At the HSEsol level, AlInO₃ (R3c, No. 161) (remark: doubtful: it includes the strain energy of another functional's geometry) shows a mixing energy relative to In₂O₃ and Al₂O₃ in the R-3c structure of 47.49 meV/atom. At the PBE level, the (010) surface of HfGeN2O (Cc) (9.3 Å film) shows an E_vac − E_CBM of 2.88 eV. According to PBEsol, β-Sn (I4₁/amd, No. 141) has an electronic density of states near the Fermi level (within about 0.4 eV) of 0.457 states/eV per atom, a direction-averaged Drude plasma frequency of 9.205 eV, an in-plane Drude plasma frequency of 9.498 eV, an intraband plasma frequency ωp (E ∥ c) of 8.589 eV, a mean ρ0 × λ over crystal directions of 8.161 10⁻¹⁶ Ω m² and a ρ0λ within the basal plane of 7.718 10⁻¹⁶ Ω m². According to PBEsol, LiB₂C₄ (Amm2, No. 38) has an electronic density of states near the Fermi level (within about 0.4 eV) of 0.212 states/eV per atom. According to WC, the point defect Oᵢ⁰ in BaMnO₃ (Pm-3m, No. 221) (40-site supercell) has a net magnetic moment of the simulation cell (spin only) of 0.003 μ_B and a maximum site-projected spin moment of 2.458 μ_B. According to PBE, Pb substituting for Al in MoAlB MAB phase (Cmcm) (1 in 10) has an electronic density of states near the Fermi level (within about 0.4 eV) of 0.253 states/eV per atom. At the PBEsol+D3(BJ) level, the SrCu₂Sb₂(100) surface (P4/nmm, No. 129) (9.0 Å thin film) shows an electronic density of states near the Fermi level (within about 0.2 eV) of 0.429 states/eV per atom. According to PBE+D3(BJ), a two-dimensional (2D) nanosheet of CuI (P3m1, No. 156) (1 monolayer) has an ionization potential (IP) of 4.70 eV. Experiment gives CuI (F-43m) an ionisation energy of 5.2 eV. According to r2SCAN+D3(BJ), a sheet of WMoSe4 (C2/m) (2 layers) has a mean nearest-neighbor separation of 2.527 angstrom, a thickness between the outermost atoms of 9.869 angstrom and a mean spacing of neighbouring layers of 6.542 angstrom. According to PET-MAD-S 1.6 (machine-learned potential), Pd₄Sb₄TeSe₃ (R3, No. 146) has an E_f of -0.41 eV/atom. At the PBE+D3(BJ) level, a two-dimensional (2D) nanosheet of SnSeS (P1, No. 1) (1 monolayer) shows an energy of cleavage of 0.34 J/m². According to revPBE, B2 NiMn (Pm-3m, No. 221) has an electronic density of states near the Fermi level (within about 0.2 eV) of 0.737 states/eV per atom, a spin polarisation in the vicinity of the Fermi level of -64.76 % and a maximum site-projected spin moment of 3.445 μ_B.